First-principles data

HISS run on Sb_Si defect near the polar-face SiO2/4H-SiC interface, in 4H-SiC, 1.3 Å from C-face SiO2/4H-SiC(000-1) interface 2, site coordinated by 4 C (remark: one site in one model; one charge is only metastable; the same calculation in HSE06 missed its lab check) finished: thermodynamic transition level ε(+1/0) relative to the 4H-SiC valence band maximum = 4.13 eV